First-principles data

hexagonal Ga2Th (P6/mmm) by r2SCAN+SOC (remark: The undoped crystal's own electrons and holes change the coefficient by 10 μV/K or more up to 10²¹ per cm³ at 300 K, up to 10²¹ at 600 K and up to 10²¹ at 900 K, and the second set's often at heavier doping and lower temperature too. Those values, of which some even have their sign reversed, hang on the overlap, and on giving electrons and holes the same relaxation time. r2SCAN can close a real gap) → undoped Seebeck coefficient (300 K) -37 μV/K, undoped Seebeck coefficient (600 K) -55 μV/K, undoped Seebeck coefficient (900 K) -57 μV/K
monoclinic ZnCd2Te3 (Cc), valence-band holes by r2SCAN+SOC → highest power factor over relaxation time (300 K) 5.7 ×10¹⁰ W/(m K² s), highest power factor over relaxation time (600 K) 16 ×10¹⁰ W/(m K² s), highest power factor over relaxation time (900 K) 30 ×10¹⁰ W/(m K² s)